We ran DFT (r2SCAN) on PtPd<sub>2</sub>Ni<sub>5</sub> in #25 and found that its lattice constant a is 3.598 Å, its lattice constant b is 3.714 Å and its lattice constant c is 7.419 Å.

When the neutral S vacancy (site 3 of 4) in CdS in #160 (32-atom cell, Cd-rich growth conditions) is calculated with DFT (r2SCAN), the defect formation energy is 1.4 eV.

When Sc at a substitutional site in rhombohedral Sb (dopant: Sc, 6.25%) is calculated with hybrid DFT (HSE06), the density of states within about 0.4 eV of the Fermi level is 0.115 states/eV per atom.

When the (0001) surface of MgNi2Cu3 in R-3m (6.3 Å film) is calculated with HSEsol (remark: doubtful: it includes the strain energy of another functional's geometry), the surface energy is 1.3 J/m2.

We ran hybrid DFT (HSE06) on Mg<sub>8</sub>ScPt<sub>6</sub> (10-11) in #148 (t<sub>film</sub> = 12.3 Å) and found that its work function is 3.6 eV.

We ran DFT (PBEsol) on the neutral H interstitial in Ca<sub>2</sub>PdAu in #123 (32-atom supercell, elemental reference states) and found that its defect formation energy is -0.5 eV.

When substitutional W on the Zn site in chalcopyrite ZnSiAs<sub>2</sub> in #122 (1 of 10 replaced) is calculated with DD-RSH-CAM, the theoretical widest gap near the Fermi level is 1.185 eV and the theoretical gap between filled and empty levels is 1.185 eV. Experimentally, undoped ZnSiAs2 (chalcopyrite, I-42d) has a band gap of 1.74 eV (300 K).

We ran BEEF-vdW on the neutral B vacancy in W<sub>3</sub>B in #63 (supercell of 24 atoms) and found that its density of states within about 0.4 eV of the Fermi level is 0.580 states/eV per atom.

When Sc6InGaAl4N12 in Cm is calculated with DFT (r2SCAN), the density is 3.914 g/cm³, the mean distance to the nearest neighbour is 1.985 Å, the lattice constant a is 32.41 Å, the lattice constant b is 3.345 Å, the lattice constant c is 5.807 Å and the β of the conventional cell is 100.2 °.

We ran HSEsol on LiGdO<sub>2</sub> in #62 and found that its net moment is 1.8 μB/atom.

When Hf<sub>3</sub>ZrPd<sub>2</sub> (110) in #99 (t<sub>film</sub> = 9.3 Å) is calculated with hybrid DFT (HSE06), the theoretical band gap is 0.0 eV.

We ran hybrid DFT (HSE06) on In<sub>6</sub>AlGa<sub>3</sub>P<sub>4</sub>As<sub>6</sub> in #6 and found that its volume is 25 Å³/atom.

We ran DFT-LDA on MgZr2Mo in P4/mmm (remark: doubtful: it includes the strain energy of another functional's geometry) and found that its energy of formation is 0.0 eV/atom.

When Ag<sub>5</sub>Al (010) in #65 (t<sub>film</sub> = 18.1 Å) is calculated with DFT (r2SCAN), the work function is 4.2 eV.

We ran DFT (r2SCAN) on Sr<sub>4</sub>Zn<sub>4</sub>BiAs<sub>3</sub>F<sub>4</sub> in #107 and found that its energy of mixing from SrZnBiF and SrZnAsF in the P4/nmm structure is 14.07 meV/atom.

When Ti substituting for Fe (next to 2 Fe and 6 Si) in Fe2Si in P-3m1 (1 in 24) is calculated with DFT (r2SCAN) (remark: doubtful), the density of states within about 0.4 eV of the Fermi level is 0.473 states/eV per atom, the spin polarisation near the Fermi level is 7.01 %, the net spin moment of the cell is 26.3 μB and the largest spin moment on one atom is 2.788 μB.